First-principles data

Formula; Case; Method; Remark; (−/0) thermodynamic transition level below the conduction band edge [eV]; (2−/−) thermodynamic transition level below the conduction band edge [eV]; (−/0) thermodynamic transition level above the valence band edge [eV]; (2−/−) thermodynamic transition level above the valence band edge [eV]
interstitial O in amorphous InGaZnO4 of low density (5.53 g/cm³); at a site where it rests at charge 0 as a peroxide ion, with O bonded to Zn at 1.96 Å, In at 2.13 Å, and O bonded to In at 2.18 Å, In at 2.24 Å, In at 2.33 Å; r2SCAN; "a learned potential made the glass; not checked against measurements, and a related check on crystals missed; a single hole may be bound too weakly; one site in one model; includes a lasting rearrangement of the glass"; 0.34; 0.94; 1.06; 0.46